Calculated properties

r²SCAN run on low-density amorphous structure of InGaZnO4 at 5.53 grams per cubic centimetre, O atom (bonded to 1 In, 1 Ga and 1 Zn; 3.41 Å from the defect) at an O vacancy (charge 0; the missing O was bonded to 1 In, 1 Ga and 2 Zn; nearest metals In at 1.9 Å, Zn at 2.0 Å, Zn at 2.2 Å, Ga at 2.3 Å and Zn at 3.6 Å) (remark: such values missed their lab check; a learned potential made the glass) finished: oxygen-17 quadrupolar coupling C_Q = 5.52 MHz, asymmetry ηQ of the quadrupole coupling tensor = 0.30